First-principles data

short-circuited Au(111)/wurtzite Zn0.67Mg0.33O(0001)/Au(111) capacitor, 8 cation monolayers (ML), ordered zigzag-chain arrangement of the rarer cation, fcc Au lattice-matched to the film by strain, ideal abrupt interfaces, one domain, at the tail-of-P interface; r2SCAN+rVV10 (remark: not checked against measurements; an electrode reconstructed); areal density of contacts from the film's O to the electrode's Au: 7.3 per nm²; shortest length of contacts from the film's O to the electrode's Au: 2.34 Å; mean length of contacts from the film's O to the electrode's Au: 2.35 Å; areal density of contacts from the film's Zn to the electrode's Au: 3.7 per nm²; shortest length of contacts from the film's Zn to the electrode's Au: 2.86 Å; mean length of contacts from the film's Zn to the electrode's Au: 2.86 Å